DFT results

We ran r2SCAN molecular dynamics on the recoil ejection of OH from the surface of hydroxylated monoclinic HfO2(001), with 7.6 bridging OH per nm² (kick along the outward normal to the group OH as a whole, which has 2 O-Hf bonds to the surface and whose O lies 0.51 Å below the highest atom, 1.06 nm² cell at 0 K) (remark: not checked against measurements) and found that its estimated outward kinetic energy of the ejected OH after a recoil of 7.952 eV is 0.40 eV and its estimated outward kinetic energy of the ejected OH after a recoil of 8.86 eV is 1.43 eV. When the recoil ejection of OH from the surface of amorphous SiO2 with 1.4 free OH per nm² (kick along the outward normal to the group OH as a whole, which has 1 O-Si bond to the surface and whose O lies 0.11 Å below the highest atom, 1.45 nm² cell at 0 K) is calculated with r2SCAN molecular dynamics (remark: not checked against measurements; a learned potential made the glass), the estimated outward kinetic energy of the ejected OH after a recoil of 8.042 eV is 0.02 eV and the estimated outward kinetic energy of the ejected OH after a recoil of 8.484 eV is 0.74 eV.